Calculated properties

Calculations on zinc tetraphosphide (P2$_{1}$/c, #14) with r2SCAN shifted to the HSE06 gap yield a refractive index at long wavelengths of 3.48, an electronic permittivity of 12.1, a refractive index at 589 nm of 3.99, a birefringence at long wavelengths of 0.218, a birefringence at 589 nm of 0.343 and an onset of direct absorption at 1 per μm of 1.19 eV.

Calculations on CoPdSe$_{4}$ (cobalt palladium selenide) (P2$_{1}$/c, #14) with r²SCAN yield a nearest neighbours (Se–Se) of 2.39 Å, a nearest neighbours (Co–Se) of 2.45 Å and a nearest neighbours (Pd–Se) of 2.58 Å.

Calculations on C$_{16}$H$_{13}$F$_{6}$N$_{5}$O (P1, #1) with HSE yield a calculated least direct gap of 5.14 eV and a calculated band gap with spin-orbit coupling of 4.88 eV.

With r²SCAN, we obtain for YCoZn$_{4}$ intermetallic (F$\bar{4}$3m, #216) a volume of 15.5 Å³/atom.

Calculations on SrAu$_{2}$ intermetallic (Imma, #74) with r²SCAN yield a permittivity at 633 nm (ε1) of 2.4 and a permittivity at 633 nm (ε2) of 13.

With r2SCAN+rVV10 shifted to the HSE06 gap, we obtain for C$_{4}$H$_{4}$CuIN$_{2}$S (P$\bar{1}$, #2) a refractive index at 589 nm (at 32° from a) of 2.15, a refractive index at 589 nm (at 58° from a) of 2.38 and a refractive index at 589 nm (at 6° from c) of 2.55.

Calculations on ZrCuAuAl (P-6m2) with r²SCAN yield an absorption of a small sphere in water (400 to 700 nm) of 12 μm²/μm³ and an absorption of a small sphere in water (700 to 1350 nm) of 4.7 μm²/μm³.

Calculations on K$_{2}$AuH$_{5}$ (potassium gold hydride) (I4mm, #107) with HSE yield a calculated band gap of 2.51 eV.

With HSE, we obtain for SmHoNCl$_{3}$ (C2/m, #12) (remark: 4f levels left out) a calculated least direct gap of 3.88 eV.

With r2SCAN+rVV10, we obtain for C$_{7}$H$_{10}$N$_{2}$O (Pca2$_{1}$, #29) a mean Bader charge (C) of 0.34 e, a mean Bader charge (H) of 0.15 e, a mean Bader charge (O) of -1.20 e and a mean Bader charge (N) of -1.32 e.

With r²SCAN, we obtain for Sc$_{4}$Ni$_{3}$Pt$_{2}$ intermetallic (C2/m, #12) a states at Fermi level with spin-orbit coupling of 0.60 per eV per atom and a cohesive energy with spin-orbit coupling of 5.22 eV/atom.

With r²SCAN, we obtain for HfTaCAs (P6$_{3}$mc, #186) a permittivity at 633 nm (ε1) of -0.43 and a permittivity at 633 nm (ε2) of 19.